Crystal & System & Theory & Remark & Isotropic ¹¹⁹Sn hyperfine coupling a [MHz] & Axial ¹¹⁹Sn hyperfine coupling b (A∥ = a + 2b) [MHz] \\
\hline
cassiterite (SnO$_2$) & gallium dopant on a tin site (GaSn), charge +1, spin 1, about C2v symmetry, nucleus: Sn with 6 O at 2.05 to 2.09 Å, 3.57 Å from the atom with the most spin, mean of 4 alike & HSE06 & the isotropic part lacks core polarization & 10.5 & -0.59 \\